the study of adsorption in the RPA (on RPBE's orbitals and structures) gives the (0001) face of Ti4Zn2N3 [P-3m1] (sites: 2) a RPA site-preference energy of CO (top minus best other site) of -0.31 eV.
the study of adsorption in the RPA (on RPBE's orbitals and structures) predicts that the (0001) surface of Ba2PdSi [R3m] has a RPA site-preference energy of CO (top minus best other site) of 0.30 eV.
the study of adsorption in the RPA (on RPBE's orbitals and structures) predicts that the (011) face of MnP-type IrSi [Pnma] (sites: 2) has a RPA site-preference energy of CO (top minus best other site) of -0.25 eV.
the study of adsorption in the RPA (on RPBE's orbitals and structures) predicts that the (100) face of PdSbP [P2_13] (sites: 2) has a RPA site-preference energy of CO (top minus best other site) of 0.27 eV.
the study of adsorption in the RPA (on RPBE's orbitals and structures) gives the (001) face of AlRu2GeSi [P4/mmm] (sites: 2) a RPA site-preference energy of CO (top minus best other site) of 0.20 eV.
the study of adsorption in the RPA (on RPBE's orbitals and structures) predicts that the (010) face of ZnRh4NbMg4 [Cmmm] (sites: 2) has a RPA site-preference energy of CO (top minus best other site) of -0.13 eV.